DFT results

| formula | symmetry | system | functional | remark | result |
|---|---|---|---|---|---|
| SiH2I on Co/Si-terminated CoSi(100) with 13.7 preadsorbed Si atoms per nm² | - | 1.17 nm² cell | RPBE//rev-vdW-DF2 | the same calculation in rev-vdW-DF2 missed its lab check on clean surfaces | ΔE_f (vs. SiH4(g), HI(g), H2(g)) -1.17 eV; coverage-induced change in adsorption energy from the clean surface (positive if weaker) 0.61 eV |
| bare TiO2 anatase (101) surface | - | Cl atom (bonded to Si, and to Ti of the surface) of intact adsorbed Si2Cl6, coverage 0.86 per nm² | PBEsol ΔSCF on r2SCAN+rVV10 geometries | not checked against measurements; at best metastable, as a reacted form is lower | chemical shift ΔE_b of the chlorine 2p3/2 binding energy relative to chlorine bonded to silicon in Si2Cl6 vapour -0.57 eV |
| monocation [Cu(C9H6NO)(H2O)3]⁺ in water solution | - | square pyramidal, doublet, ligand bound by 1 phenolic O and 1 ring N; ligand, in any protonation state: 8-hydroxyquinolinate | B3LYP-D4/C-PCM with 12 explicit outer waters | - | average Cu–O_phenol distance 1.995 Å; mean Cu–N_ring bond distance 1.995 Å; d_avg(Cu–OH₂) 2.164 Å; count of donated hydrogen bonds to outer-sphere water 6; number of H-bonds accepted from outer-shell waters 4 |
| amorphous In-Ga-Zn oxide (In:Ga:Zn = 4:1:1) | - | O atom (neighbours Ga at 1.88 Å (which has 4 O), Zn at 1.93 Å (4 O), Zn at 2.00 Å (4 O), In at 2.39 Å (6 O)), defect-free, quenched sample 7, 1 eV broadening, energy scale calibrated to ZnO's measured peak | r2SCAN with half a core hole | such values missed their lab check; a learned potential made the glass | leading-edge position of the O K-edge XAS at σ_abs = 0.25 Mb 532.43 eV; absorption-weighted mean photon energy ⟨E⟩ at the O K edge from 528 to 548 eV 538.92 eV; position of the 1st of 3 absorption peaks at the O K edge 534.7 eV; O K-edge absorption peak energy (2nd of 3 peaks) 538.0 eV; O K-edge absorption peak energy (3rd of 3 peaks) 544.8 eV |
| a single Ag adatom at a close-packed step of Rh(100) | - | - | RPBE | - | E(step foot) − E(terrace) -0.189 eV |
| a single Os adatom on bare tetragonal W2N(001), of the β-Mo2N type | - | - | transition-state theory on rev-vdW-DF2 | the same calculation in r2SCAN+rVV10 missed its lab check on barriers; the adatom is metastable, as it's lower once it enters or rearranges the surface; the surface is metastable, as it has a lower form | hop frequency per pathway in the easiest direction at 25 °C 4.4e-13 s⁻¹; hop frequency per pathway in the easiest direction at 100 °C 3.5e-08 s⁻¹; hop frequency per pathway in the easiest direction at 250 °C 0.014 s⁻¹; hop frequency per pathway in the easiest direction at 400 °C 17 s⁻¹ |
| AlOs | Pm-3m, cubic | free-standing 0.21 nm thick (110) film, 1 atomic layer | RPBE on rescaled r2SCAN geometries | not checked against measurements; the relaxation wasn't fully converged | per-atom excess energy E_exc vs. bulk (0 K) 1.785 eV/atom; energy relative to bulk, normalised to the nominal surface area (T = 0 K) 2.20 J/m^2 |
| monoclinic HfO2(001) between TaC(001) electrodes | - | O atom (bonded to 2 Hf at 1.96 to 1.98 Å with an angle of 107°; 2.3 Å from the defect's centre; 3.4 Å into the monoclinic HfO2(001) from the electrode's outer plane) at an O vacancy (2.1 Å into the monoclinic HfO2(001) from the electrode's outer plane) in a stack | LAK ΔSCF on r2SCAN geometries | atoms' shifts narrowly missed their lab check; one small model of the interface; the stack has a lower, rebuilt form; atoms move off their sites; the shift's zero is unsure by a few tenths of an eV | BE(O 1s) − mean BE(O 1s in defect-free monoclinic HfO2(001), 3–5.5 Å from the metal) -0.81 eV |
| Ni3Si | Pm-3m, cubic | I in an interstitial position, I takes a site of Si and pushes that atom out, under 1 bar of I2, if no compound forms | r²SCAN | not checked against measurements; the lowest interstitial has a host atom off its site, which may take a high barrier to reach; the whole cell distorts with the interstitial, so it may depend much on the cell's size; the small cell strains the interstitial, raising its energy | log10 of the equilibrium concentration of dissolved I in atoms per host atom at 100 °C -110.8; log10 of the equilibrium concentration of dissolved I in atoms per host atom at 400 °C -63.0; log10 of the equilibrium concentration of dissolved I in atoms per host atom at 800 °C -40.8 |
| bare AlN(10-10) | - | ordered monolayer of the thiol C12H23F3S (R-SH → RS* + H*, R = 12,12,12-trifluorododecyl, H* on a surface anion) | BEEF-vdW on rev-vdW-DF2 geometries | not checked against measurements; a small difference, which magnifies errors | ΔE_rxn per additional molecule for a coverage change from 2.59 to 3.24 nm⁻² (exothermic if negative) -3.9 eV; ΔE_rxn per additional molecule for a coverage change from 3.24 to 4.32 nm⁻² (exothermic if negative) -2.9 eV |
| a 6-atom W cluster on α-cristobalite SiO2(101) with 4.9 Si-CH3 per nm² | - | - | r2SCAN+rVV10 | this method missed its lab check; reactions weren't searched for, so a lower one may exist | ΔE (surface-bond-breaking vs lowest-energy intact configuration) -1.81 eV |
| amorphous SiOₓ with x = 1.5 (modelled as Si44O66) | - | one N2 molecule, at one cell's lowest site, centred 3.11 Å from the nearest atom of the undisturbed glass, closest contact N to O 3.08 Å | r2SCAN on r2SCAN+rVV10 geometries | not checked against measurements; the glass is a bond-switching model | dissolution energy (referenced to the free gas, negative if favorable) -0.07 eV |
| m-HfO2 | - | N–Ta defect pair (N_{O}–Ta_{Hf}), on the O site with 4 Hf neighbours at a mean 2.20 Å, net spin 0 μB at charge 0 and 1 μB at charge -1 | r²SCAN | such energies were too low in their lab check | vertical absorption energy for exciting an electron from the defect at charge -1 to the conduction band 1.02 eV |
| hydroxylated α-Al2O3(0001) with 15.3 bridging OH/nm² | - | reaction O-H* + (O)2ZrCl2* → (O)3ZrCl* + HCl (later ligand exchange; following O-H* + ZrCl4 → O-ZrCl3* + HCl and then O-H* + O-ZrCl3* → (O)2ZrCl2* + HCl; the grafted Zr is bonded to two O and one OH of the surface), 1.37 nm² cell | RPBE//r2SCAN+rVV10 | r2SCAN+rVV10 missed its lab check on barriers; a higher saddle may lie on the way; other bonds change too; the saddle covers only part of the step | activation energy 1.11 eV; effective energy barrier including the desorption step (largest climb from any state to any later state) 1.11 eV |
| h-BN | - | C–vacancy defect pair (C_{B}–V_{N}), at the measured lattice, charge 0, Cs symmetry | PBEsol | - | ⟨d(C–N)⟩ over 2 N neighbors of the defect C 1.385 Å |
| amorphous In-Ga-Zn oxide (In:Ga:Zn = 2:1:3) | - | O atom (bonded to 1 In and 3 Zn; 2.79 Å from the defect) at interstitial H (charge -1; as H on metal; nearest metals Zn at 1.7 Å, Zn at 1.9 Å, Zn at 2.5 Å, Zn at 2.8 Å and Zn at 3.1 Å) | HSE06 on r2SCAN geometries | such values missed their lab check; a learned potential made the glass; usually not the lowest form at this charge; includes a lasting rearrangement of the glass | C_Q (e²qQ/h) of ¹⁷O 3.23 MHz |
| W | Im-3m, cubic | ordered alloy with Ta on 1 of 16 W sites, neutral W15Ta cell of symmetry Pm-3m, in tension along [100], other stresses relaxed | RPBE | not checked against measurements; earlier instabilities weren't tested; too small to tell from the k-mesh's error | solute-induced relative change in the host's ideal strength in tension 1.3 % |
| GaSb | F-43m | recoiling Ga atom, bonded to 4 Sb, 144-atom cell at 0 K, kicked along [1 1 0.17], 28° from pointing at a bonded neighbour, on a line that passes 0.5 Å from the Ga atom 4.3 Å ahead, one trajectory after a recoil of 11.9 eV | r2SCAN molecular dynamics | - | final N_vac(Ga) 1; final N_vac(Sb) 0.00; final N_int + N_off-site + N_antisite 3; number of replacement atoms (excluding antisites) 0.00; final PKA displacement 5.1 Å |
| amorphous In-Ga-Zn oxide (In:Ga:Zn = 2:1:2) | - | metal atom (of those within 4 Å) whose 1s level changes most at an O vacancy (charge +2) | HSE06 ΔSCF on r2SCAN geometries | not checked against measurements; a learned potential made the glass; without the cell's charged background, about 0.2 eV higher per unit of positive charge; some sites include a lasting rearrangement of the glass | average Zn 2p binding energy shift of the 3 Zn atoms coordinated by 3 O, with respect to the Zn average in the defect-free film 1.00 eV; average Zn 2p binding energy shift of the 9 Zn atoms coordinated by 4 O, with respect to the Zn average in the defect-free film 0.12 eV |
| bare MgO(100) | - | surface Mg atom (bonded to 3 O, and to C of the adsorbate; 0.5 Å above the adsorbate-free surface's top heavy atom) beside the adsorbed product of the step AlMe3 → AlMe2* + Me*, coverage 0.71 per nm² | HSE06 ΔSCF on r2SCAN+rVV10 geometries | its lab check passed, but had no case like this; its calibration, in a metal, may not carry over; the product may have lower forms | E_B(Mg 2p3/2) (adsorbate-free surface E_vac = 0, calibrated to one experimental line) 53.04 eV |
| TaSi2 | P6222, hexagonal | O in an interstitial position, most stable site, O taken from O2 gas | PBEsol on rescaled r2SCAN geometries | not checked against measurements | E_sol (no ZPE) -0.09 eV; impurity solution energy after r2SCAN zero-point correction -0.06 eV |
| HCl-mediated Sn–O bond scission in the SnO model cluster Sn(OH)-OSnOH in water | - | 3 further explicit waters, etchant at 1 mol/L, its parts already together, a path on which the metal first binds the new group | ωB97M-V/C-PCM//B3LYP-D4 | this method missed its lab check; the change with temperature is unreliable; rough, as its top isn't a saddle; the metal has fewer neighbors than in many solids, so may react far more easily than its film; the metal may hold too few waters; ωB97M-V's barriers on metals are below measured ones; forms with a further bridge, which can be much lower, were left out | base-10 logarithm of the per-bond Eyring rate in s⁻¹ at 80 °C and a pre-associated etchant concentration of 1 mol L⁻¹ 10.7 |
| orthorhombic-phase (100) Hf0.5Zr0.5O2 on top of a-SiO2 | - | O atom (bonded to 2 Si at 1.69 to 1.73 Å, 1 Zr at 2.47 Å and 1 Hf at 2.82 Å; 2.5 Å from the defect's centre; 0.3 Å into the amorphous SiO2 from the interface) at an O vacancy (charge +2; 0.4 Å into the orthorhombic Hf0.5Zr0.5O2 from the interface) in a stack | HSE06 ΔSCF | atoms' shifts narrowly missed their lab check; one small model of the interface; the alloy is an ordered stand-in | O 1s chemical shift relative to the same atom in the absence of the defect 0.37 eV |
| tetragonal (P42/nmc) Hf0.5Zr0.5O2 doped with 6.25 at.% Sn (cation basis) | - | clamped to the polar phase's (111) plane at -2% biaxial strain, in its own lowest orientation, one quasi-random Hf15Zr15Sn2O64 cell | PBEsol | not checked against measurements; the tetragonal cell is distorted, and is tetragonal only on average | tr(ε_∞)/3 5.17 |
| isolated Mn adatom on Ir(111) under 1.5% biaxial compressive strain | - | - | transition-state theory on r2SCAN+rVV10 | not checked against measurements | hop frequency per pathway in the easiest direction at 25 °C 4e+09 s⁻¹; hop frequency per pathway in the easiest direction at 100 °C 1.4e+10 s⁻¹; hop frequency per pathway in the easiest direction at 250 °C 6.2e+10 s⁻¹ |
| ZrSiO4 | I41/amd | Ti on Si's site | r2SCAN with HSE06 band edges | this method missed its lab check on levels | zero-phonon line for hole capture in charge state -1 5.57 eV; Franck–Condon shift for hole capture at charge -1 0.83 eV; average phonon energy ⟨ħω⟩ for hole trapping at a defect of charge -1 97 meV; lower-bound estimate of the Huang–Rhys parameter S for hole trapping in charge state -1 8.6; classical NMP hole-capture barrier (initial charge state -1) 6.72 eV; full width at half maximum of the emission band at 300 K for hole capture at charge -1 0.69 eV |
| HfS2 (P-3m1) with As on 5.56% of the S sites (1.7×10²¹ cm⁻³) | - | bulk layered crystal, periodic array of neutral dopants, at the undoped r2SCAN+rVV10 lattice, no spin-orbit coupling | TASK on r2SCAN+rVV10 geometries | not checked against measurements; its carriers are neither clearly free nor bound; the valence band edge is ill-defined | computed mean energy of the majority-spin in-gap impurity band above the valence band maximum 0.15 eV; computed lower edge of the majority-spin in-gap impurity band relative to the VBM -0.08 eV; computed top of the spin-up (majority) in-gap impurity band, referenced to the valence band top 0.41 eV; occupancy of the majority-spin in-gap impurity band 94 %; weight of the majority-spin in-gap impurity states on the As site 28 %; degree of localisation of the majority-spin in-gap impurity band on the atoms neighbouring As 15 % |
| β-Si3N4(0001) with F and NH coverages of 6.0 and 6.0 nm⁻², respectively | - | etch step (*N)2(*NH)SiF + Cl(g) → (*N)2SiClF + *NH• (Cl• breaking the Si-N back bond (to *NH), from the Si side), 1.50 nm² cell | r2SCAN+rVV10 | the saddle covers only a later part of the step; the saddle may be that of another motion | Bader charge of the reacting Si at the TS 3.05 e; Bader charge of the reacting N at the TS -1.17 e; Bader charge of the reacting Cl at the TS -0.77 e |
| H-terminated Si0.5Ge0.5(100)-(2×1) with one H per dimer atom | - | etch step (*Ge)2(*SiH)Ge• + SF6(g) → (*Ge)2(*SiH)GeF + SF5(g) (the dangling bond taking F from SF6), 1.22 nm² cell | transition-state theory on HSE06-D3(BJ)//r2SCAN+rVV10 with a ωB97M-V cluster correction | r2SCAN+rVV10 missed its lab check on barriers; one random arrangement of the alloy; semilocal DFT tends to lower or remove radicals' barriers | log base 10 of the number of barrier crossings per second per open site from the gas at 25 °C and 1 Torr -7.3; log base 10 of the number of barrier crossings per second per open site from the gas at 250 °C and 1 Torr -2.5; log base 10 of the number of barrier crossings per second per open site from the gas at 600 °C and 1 Torr 0.3; log base 10 of the per-second reaction rate constant of the adsorbed species at 25 °C -0.4; log base 10 of the per-second reaction rate constant of the adsorbed species at 250 °C 5.6; log base 10 of the per-second reaction rate constant of the adsorbed species at 600 °C 8.9 |
| amorphous mixed oxide of indium, gallium and zinc in the atomic proportions 1:1:2 | - | In atom (neighbours O at 2.06, 2.12, 2.14 and 2.37 Å; nearest metal Zn at 2.80 Å; 1.93 Å from the defect) with the most spin in its sphere at an O vacancy with one H 3.1 Å away (charge 0; as H on metal; the missing O was bonded to 2 Ga and 1 Zn; the metals nearest to the vacant site are In at 1.9 Å, Zn at 2.2 Å, Ga at 2.7 Å, In at 3.0 Å and Ga at 3.1 Å) | LAK on r2SCAN geometries | not checked against measurements; a learned potential made the glass; it may ionize in a larger cell; the isotropic part lacks core polarization; this form is never the stable one in HSE06 | isotropic ¹¹⁵In HFCC 4163 MHz; principal value of A(¹¹⁵In) with the smallest magnitude 4076 MHz; intermediate-magnitude principal value of the ¹¹⁵In hyperfine tensor 4083 MHz; largest-magnitude principal value of the ¹¹⁵In hyperfine tensor 4331 MHz |
| decomposition of CH3CH2I* into CH2CH2I* and H* over Ru(0001) with MeCp preadsorbed at 1.9 × 10¹⁴ cm⁻² | - | 1.59 nm² cell | harmonic transition-state theory on rev-vdW-DF2 | this method missed its lab check on clean surfaces' barriers; any barrier to entering the layer is left out; the saddle is mainly another motion than the bond's breaking; further bonds break past the saddle | log10 of the reactive uptake coefficient at 300 °C, excluding site blocking by the layer 0.0 |
| amorphous Ga-Zn mixed oxide with a molar Ga-to-Zn ratio of 1:5 | - | O atom (bonded to 1 Ga and 2 Zn; 2.92 Å from the defect) at interstitial H (charge -1; as a hydroxyl; nearest metals Zn at 2.2 Å, Zn at 2.3 Å, Zn at 2.3 Å, Zn at 2.4 Å and Zn at 2.5 Å) | r²SCAN | not checked against measurements; a learned potential made the glass; it may ionize in a larger cell; metals trap two of the electrons, and in HSE06 such forms are almost never as stable as charge +1; without the cell's charged background, about 0.2 eV higher per unit of positive charge; with the core hole its sign may differ | initial-state ΔBE(O 1s) vs. the O mean in the defect-free film -0.53 eV; O 1s BE shift (initial state only, same atom, defective minus pristine) -0.02 eV |